## HCl/hydroxylated m-ZrO2(-111), θ(HCl) = 6.0 nm⁻², bridging OH before adsorption 4.5 nm⁻², removal of one surface atom as ZrCl4(g), surface unit cell of 1.33 nm²
RPBE//r²SCAN+rVV10 results
remark: not checked against measurements; a rebuilt layer, which a real surface needn't reach; an upper bound
removal energy at the easiest site found, with any ligands taken from the surface: 2.10 eV

## initially bare amorphous HfO2, after adsorbing 10.0 HCl per nm², removal of one surface atom as HfCl4(g), 1.20 nm² cell
HSE06//r²SCAN+rVV10 results
remark: not checked against measurements; a rebuilt layer, which a real surface needn't reach; an upper bound; one patch of a glass that a learned potential made
removal energy at the easiest site found, with any ligands taken from the surface: 0.69 eV

## OH-terminated β-Ga2O3(010) (5.8 terminal and 5.8 bridging groups per nm²) with 5.8 HCl adsorbed per nm², removal of one surface atom as H2O(g), surface unit cell of 1.37 nm²
RPBE//r²SCAN+rVV10 results
remark: not checked against measurements; a rebuilt layer, which a real surface needn't reach; an upper bound
removal energy at the easiest site found, with any ligands taken from the surface: 0.04 eV

## F-covered RuAl(110) at a coverage of 12.0 F atoms/nm², starting from the clean surface, removal of one surface atom as Ru(g), surface unit cell of 1.00 nm²
r²SCAN+rVV10 results
remark: not checked against measurements; a rebuilt layer, which a real surface needn't reach; an upper bound; r2SCAN+rVV10's magnetism here may be an artefact
removal energy at the easiest site found, with any ligands taken from the surface: 7.65 eV

## initially bare Si0.5Ge0.5(100), with buckled dimers (p(2×2)), after adsorbing 3.3 HCl per nm², removal of one surface atom as GeCl4(g), 1.23 nm² cell
rev-vdW-DF2//r²SCAN+rVV10 results
remark: not checked against measurements; an upper bound; one random arrangement of the alloy
removal energy at the easiest site found, with any ligands taken from the surface: 7.50 eV

## hydroxylated wurtzite ZnO(0001) with 5.6 bridging OH per nm², plus 7.4 HCl per nm² adsorbed on it, removal of one surface atom as H2O(g), surface unit cell of 1.08 nm²
rev-vdW-DF2//r²SCAN+rVV10 results
remark: not checked against measurements; a rebuilt layer, which a real surface needn't reach; an upper bound; the polar slab has an unscreened field
removal energy at the easiest site found, with any ligands taken from the surface: 1.05 eV

## restructured amorphous InGaZnO4 surface bearing OH groups following uptake of 3.4 HF per nm², removal of one surface atom as GaF3(g), surface unit cell of 1.16 nm²
HSE06//r²SCAN+rVV10 results
remark: not checked against measurements; a rebuilt layer, which a real surface needn't reach; an upper bound; one patch of a glass that a learned potential made
removal energy at the easiest site found, with any ligands taken from the surface: 3.76 eV

## Cl-covered Cu(110) at a coverage of 5.6 Cl atoms/nm², starting from the clean surface, removal of one surface atom as Cu(g), surface unit cell of 0.72 nm²
RPBE//r²SCAN+rVV10 results
remark: not checked against measurements; an upper bound
removal energy at the easiest site found, with any ligands taken from the surface: 3.49 eV

## InP(110) (initially clean) + 8.2 HCl(ads) per nm², removal of one surface atom as InCl3(g), surface unit cell of 1.47 nm²
HSE06//r²SCAN+rVV10 results
remark: not checked against measurements; a rebuilt layer, which a real surface needn't reach; an upper bound
removal energy at the easiest site found, with any ligands taken from the surface: 1.57 eV

## initially bare Si(100), with buckled dimers (p(2×2)), after adsorbing 3.4 HBr per nm², removal of one surface atom as SiBr4(g), 1.18 nm² cell
r²SCAN+rVV10 results
remark: not checked against measurements; an upper bound
removal energy at the easiest site found, with any ligands taken from the surface: 7.03 eV

## O-covered Al(100) at a coverage of 25.1 O atoms/nm², starting from the clean surface, removal of one surface atom as Al(g), surface unit cell of 1.27 nm²
RPBE//r²SCAN+rVV10 results
remark: not checked against measurements; a rebuilt layer, which a real surface needn't reach; an upper bound
removal energy at the easiest site found, with any ligands taken from the surface: 3.93 eV

## 4H-SiC(0001), with one H on each top Si atom, after adsorbing 4.1 HCl per nm², removal of one surface atom as CCl4(g), surface unit cell of 0.98 nm²
RPBE//r²SCAN+rVV10 results
remark: not checked against measurements; a rebuilt layer, which a real surface needn't reach; an upper bound; on the hexagonally stacked one of this polytype's two terraces
removal energy at the easiest site found, with any ligands taken from the surface: 9.66 eV